First-principles data

Formula & System & Method & Shortest bond from adsorbate O to surface Zn [Å] & Largest change in O-O bond length on adsorption [Å] \\
\hline
O2 adsorbed on bare wurtzite ZnO(10-10) & coverage 0.75 per nm², intact & r²SCAN+rVV10 & 2.40 & 0.003 \\